Calculated properties

NaBiSSe (#160)
functional: PET-OMAD-S+D3(BJ) (machine-learned potential)
mean atomic volume: 23.6 Å³ per atom

Zr2Hf3N5 (#166)
functional: PET-OMat-S (machine-learned potential)
bulk modulus B: 246 GPa